{"compound": "Li2UPuF8", "space_group": "I-4", "method": "r2SCAN+U", "magnetization M [μB per atom]": 0.00}
{"compound": "CaAlTeO6", "space_group": "P-31c", "method": "r²SCAN", "magnetization M [μB per atom]": 0.11}
{"compound": "CaMnFeC2", "space_group": "I-4m2", "method": "r²SCAN", "magnetization M [μB per atom]": 0.54}
{"compound": "ZnInMoO4", "space_group": "Imma", "method": "r2SCAN+U", "magnetization M [μB per atom]": 0.00}